Simulation summary

compound, symmetry, case, method, remark, result
monoclinic zirconia, -, "La-Y pair (La(Zr)–Y(Zr)), charge -1, spin 1/2, about C1 symmetry, nucleus: O with 1 Zr at 2.08 Å, 1 O at 2.14 Å, 1 Y at 2.17 Å and 1 La at 2.31 Å, with the most spin", r2SCAN on HSE06 geometries, this charge is never the stable one, ¹⁷O NQCC -8.59 MHz; net spin within the atom's Voronoi cell 0.502 electrons
β-gallium oxide, "C2/m, monoclinic", "Be-vacancy pair (Be(Ga)–V(O)), charge 0, spin 1/2, on the Ga site with 4 O at a mean 1.84 Å and the O site with 3 Ga at a mean 1.91 Å, about Cs symmetry, nucleus: O with 4 Ga at 1.88 to 2.07 Å, 2.06 Å from the atom with the most spin", r2SCAN on HSE06 geometries, this charge is never the stable one, ¹⁷O NQCC -2.52 MHz; net spin within the atom's Voronoi cell 0.075 electrons
α-Al2O3, R-3c, "C on O's site next to Y on Al's site, charge +1, spin 1/2, about C1 symmetry, nucleus: O with 3 Al at 1.83 to 2.12 Å and 1 Y at 2.22 Å, 2.57 Å from the atom with the most spin", r2SCAN on HSE06 geometries, "a lower, rearranged state exists", ¹⁷O NQCC 2.68 MHz; net spin within the atom's Voronoi cell 0.046 electrons
tetragonal germanium dioxide, -, "Si-vacancy pair (Si(Ge)–V(Ge)), charge -3, spin 1/2, about C1 symmetry, nucleus: O with 1 Si at 1.80 Å and 1 Ge at 1.93 Å, with the most spin", DD-PBE0 on HSE06 geometries, "the sign means little, as η is near 1", ¹⁷O NQCC -13.0 MHz
α-quartz silica, -, "Zr-Cu pair (Zr(Si)–Cu(i)), charge +2, spin 1/2, about C1 symmetry, nucleus: O with 2 Si at 1.64 to 1.66 Å and 1 Cu at 2.28 Å, 2.28 Å from the atom with the most spin", r2SCAN on HSE06 geometries, -, ¹⁷O NQCC -4.40 MHz; net spin within the atom's Voronoi cell 0.033 electrons
ordered Hf0.5Zr0.5O2, "Pc, monoclinic", "W-vacancy pair (W(Hf)–V(Hf)), polar orthorhombic phase, Hf and Zr in alternate (001) planes, charge -1, spin 1/2, about C1 symmetry, nucleus: O with 1 Hf at 2.12 Å, 1 Zr at 2.15 Å and 1 O at 2.23 Å, with the most spin", r2SCAN on HSE06 geometries, this charge is never the stable one, ¹⁷O NQCC -13.2 MHz; net spin within the atom's Voronoi cell 0.797 electrons
HfSiO4, I41/amd, "P on Si's site next to Y on Hf's site, charge +1, spin 1/2, about Cs symmetry, nucleus: O with 1 Si at 1.60 Å and 2 Hf at 2.13 to 2.29 Å, 2.67 Å from the atom with the most spin, mean of 2 alike", PBEsol on HSE06 geometries, "the sign means little, as η is near 1", ¹⁷O NQCC 1.79 MHz
cubic yttrium oxide, "Ia-3, cubic", "Al-H pair (Al(Y)–H(i)), charge 0, spin 1/2, on the Y site with 6 O at a mean 2.28 Å, about C1 symmetry, nucleus: O with 4 Y at 2.25 to 2.29 Å, 2.59 Å from the atom with the most spin", r2SCAN on HSE06 geometries, this charge is never the stable one, ¹⁷O NQCC -0.87 MHz; net spin within the atom's Voronoi cell 0.040 electrons
MgO, Fm-3m, "Li on Mg's site next to N on O's site, charge 0, spin 1, about C2v symmetry, nucleus: O with 6 Mg at 2.09 to 2.14 Å, 2.92 Å from the atom with the most spin, mean of 2 alike", r2SCAN on HSE06 geometries, -, ¹⁷O NQCC -1.12 MHz; net spin within the atom's Voronoi cell 0.056 electrons
IGZO, "P2/m, monoclinic", "W-vacancy pair (W(In)–V(Ga)), Ga and Zn ordered in rows, charge -1, spin 1/2, on the In site with 6 O at a mean 2.19 Å, about C1 symmetry, nucleus: O with 1 W at 2.00 Å, 1 Ga at 2.09 Å and 2 In at 2.27 to 2.31 Å, 2.0 Å from the atom with the most spin", PBEsol on HSE06 geometries, "sensitive to the k-mesh; the sign means little, as η is near 1", ¹⁷O NQCC 1.03 MHz
rutile titanium dioxide, "P42/mnm, tetragonal", "Re-for-Ti substitution, charge 0, spin 3/2, about D2h symmetry, nucleus: O with 3 Ti at 1.92 to 2.00 Å, 4.62 Å from the atom with the most spin, mean of 4 alike", r2SCAN on HSE06 geometries, "the sign means little, as η is near 1", ¹⁷O NQCC -1.38 MHz
monoclinic hafnium oxide, "P21/c, monoclinic", "Rh in an interstitial position, charge 0, spin 1/2, about C1 symmetry, nucleus: O with 3 Hf at 2.10 to 2.14 Å and 1 Rh at 2.22 Å, 2.22 Å from the atom with the most spin", DD-PBE0 on HSE06 geometries, "this charge is never the stable one; the sign means little, as η is near 1", ¹⁷O NQCC 2.48 MHz
zircon (ZrSiO4), -, "Y-for-Zr substitution, charge +1, spin 1, about C1 symmetry, nucleus: O with 1 Si at 1.66 Å and 2 Zr at 2.22 to 2.29 Å, 6.87 Å from the atom with the most spin", DD-PBE0 on HSE06 geometries, "the sign means little, as η is near 1", ¹⁷O NQCC 4.20 MHz
zinc oxide, -, "Cu-Li pair (Cu(Zn)–Li(Zn)), charge -1, spin 1/2, about Cs symmetry, nucleus: O with 3 Zn at 1.95 to 1.96 Å and 1 Cu at 2.00 Å, 2.0 Å from the atom with the most spin", hybrid DFT (HSE06), "the sign means little, as η is near 1", ¹⁷O NQCC -0.83 MHz; electric field gradient asymmetry parameter 0.92
A-lanthanum oxide, -, "Y-for-La substitution, charge -1, spin 1/2, about Cs symmetry, nucleus: O with 1 Y at 2.28 Å and 3 La at 2.30 to 2.35 Å, 4.57 Å from the atom with the most spin", r2SCAN on HSE06 geometries, the defect's images may have set the spin's place, ¹⁷O NQCC 0.82 MHz; net spin within the atom's Voronoi cell 0.058 electrons